{"compound": "potassium titanium tantalum oxide KTiTaO5", "space_group": "P2_1/m", "method": "r²SCAN", "shear modulus of elasticity [GPa]": 27, "modulus of elasticity in tension [GPa]": 73}